Within PBEsol on r²SCAN geometries, 1/2[1-10](110) slip in boron nitride (F-43m) (remark: not checked against measurements) is found to have a γ_usf with in-plane atomic positions held fixed and relaxation along the plane normal of 8529 mJ/m².
Within detailed balance with unit sticking on r²SCAN+rVV10//rev-vdW-DF2, CH3CH2CHCH2 adsorbed on Ru(0001) (remark: the same calculation in rev-vdW-DF2 missed its lab check on binding energies) is found to have a log10(k_des/s⁻¹) at 200 °C of -2.8, a log10(k_des/s⁻¹) at 300 °C of 0.8 and a log10(k_des/s⁻¹) at 400 °C of 3.3.
The initial uptake of RuO4 after the inhibitor thiophene (100 Pa; a full layer wherever it stays) on bare TiN(100) versus amorphous Si3N4 with 4.3 NH2 and 4.3 NH per nm² (precursor at 10 Pa) was studied in transition-state theory on optB88-vdW//r²SCAN+rVV10 (no better than guessing on published processes) (remark: r2SCAN+rVV10 missed its lab check on sticking probabilities; first steps on ideal surfaces, not a film's selectivity; one patch of a glass that a learned potential made; the limits are for a further step that takes 1 s or no time; the slab has a lower form; this approach missed its lab check on selectivity), where its lower-bound log₁₀ uptake-rate ratio, TiN(100)/Si3N4, at 350 °C equals 6.7 and its log10 of the TiN(100)/Si3N4 uptake rate ratio, upper limit, at 350 °C equals 8.4.
Within rev-vdW-DF2, *SiHF3 → *SiF3 + *H on the Ni/Si-terminated NiSi(111) facet (remark: this method missed its lab check) is found to have an activation energy (E_a) relative to the adsorbed reactant state of 0.37 eV and an E_a,app (from the gas-phase reactant) of 0.13 eV.